First-principles data

K2NaAlF6 in Fm-3m by r2SCAN -> ratio of κ$_L$ in the most conductive direction to that in the least conductive at 300 K (Boltzmann transport, r²SCAN) 1.00, lattice thermal conductivity along the least conductive direction at 300 K (BTE, r2SCAN) 1.87 W/mK, mean relative spectral width of the phonon modes at 300 K from Boltzmann transport theory at the r²SCAN level 6.2 %, LTC in the direction of easiest heat flow at 300 K from the phonon Boltzmann equation at the r2SCAN level 1.87 W/mK, phonon mean-free-path at a normalised accumulated thermal conductivity of 0.5 at 300 K (Peierls–Boltzmann equation, r²SCAN) 13.0 nm, κ$_L$ (avg., isotopically pure, 300 K, r2SCAN-BTE) 1.87 W/mK
half-Heusler TiCoSb in F-43m, No. 216 by r2SCAN -> ratio of κ$_L$ in the most conductive direction to that in the least conductive at 300 K (Boltzmann transport, r²SCAN) 1.00, lattice thermal conductivity along the least conductive direction at 300 K (BTE, r2SCAN) 24.99 W/mK, mean relative spectral width of the phonon modes at 300 K from Boltzmann transport theory at the r²SCAN level 0.4 %, LTC in the direction of easiest heat flow at 300 K from the phonon Boltzmann equation at the r2SCAN level 24.99 W/mK, phonon mean-free-path at a normalised accumulated thermal conductivity of 0.5 at 300 K (Peierls–Boltzmann equation, r²SCAN) 88.5 nm, κ$_L$ (avg., isotopically pure, 300 K, r2SCAN-BTE) 25.57 W/mK
Li$_2$PbZrF$_8$ in I-4, No. 82 by r2SCAN -> ratio of κ$_L$ in the most conductive direction to that in the least conductive at 300 K (Boltzmann transport, r²SCAN) 1.03, lattice thermal conductivity along the least conductive direction at 300 K (BTE, r2SCAN) 1.31 W/mK, mean phonon Γ/ω (r2SCAN, 300 K) 5.1 %, LTC in the direction of easiest heat flow at 300 K from the phonon Boltzmann equation at the r2SCAN level 1.36 W/mK, phonon mean-free-path at a normalised accumulated thermal conductivity of 0.5 at 300 K (Peierls–Boltzmann equation, r²SCAN) 6.1 nm, κ$_L$ (avg., isotopically pure, 300 K, r2SCAN-BTE) 1.35 W/mK
ZnF$_2$ in Pbcn, No. 60 by r2SCAN -> ratio of κ$_L$ in the most conductive direction to that in the least conductive at 300 K (Boltzmann transport, r²SCAN) 1.16, lattice thermal conductivity along the least conductive direction at 300 K (BTE, r2SCAN) 4.87 W/mK, mean phonon Γ/ω (r2SCAN, 300 K) 3.2 %, LTC in the direction of easiest heat flow at 300 K from the phonon Boltzmann equation at the r2SCAN level 5.64 W/mK, phonon mean-free-path at a normalised accumulated thermal conductivity of 0.5 at 300 K (Peierls–Boltzmann equation, r²SCAN) 14.9 nm, κ$_L$ (avg., isotopically pure, 300 K, r2SCAN-BTE) 5.17 W/mK